{"formula": "Y2RhSnSi", "sg": "C2/m", "xc": "DFT (r2SCAN)", "intraband plasma frequency [eV]": 2.31, "RMS Fermi velocity [×10⁵ m/s]": 2.88, "bulk resistivity × electron mean free path [×10⁻¹⁶ Ω m²]": 29.5, "lowest plasma frequency ωp [eV]": 1.74, "maximum plasma frequency [eV]": 2.55, "figure of merit ρλ along the optimal transport axis [×10⁻¹⁶ Ω m²]": 24.1}
{"formula": "Hf4VFe5", "sg": "P4/mmm, No. 123", "xc": "DFT (r2SCAN)", "intraband plasma frequency [eV]": 3.57, "RMS Fermi velocity [×10⁵ m/s]": 3.83, "bulk resistivity × electron mean free path [×10⁻¹⁶ Ω m²]": 16.8, "lowest plasma frequency ωp [eV]": 2.34, "maximum plasma frequency [eV]": 4.04, "figure of merit ρλ along the optimal transport axis [×10⁻¹⁶ Ω m²]": 13.0}
{"formula": "Sc4CoNi2Au", "sg": "R-3m, No. 166", "xc": "DFT (r2SCAN)", "intraband plasma frequency [eV]": 2.29, "RMS Fermi velocity [×10⁵ m/s]": 2.63, "bulk resistivity × electron mean free path [×10⁻¹⁶ Ω m²]": 26.9, "lowest plasma frequency ωp [eV]": 1.59, "maximum plasma frequency [eV]": 2.58, "figure of merit ρλ along the optimal transport axis [×10⁻¹⁶ Ω m²]": 22.0}
{"formula": "Ag4Au3Zn4", "sg": "Imm2, No. 44", "xc": "DFT (r2SCAN)", "intraband plasma frequency [eV]": 7.14, "RMS Fermi velocity [×10⁵ m/s]": 11.3, "bulk resistivity × electron mean free path [×10⁻¹⁶ Ω m²]": 11.5, "lowest plasma frequency ωp [eV]": 6.26, "maximum plasma frequency [eV]": 8.12, "figure of merit ρλ along the optimal transport axis [×10⁻¹⁶ Ω m²]": 9.55}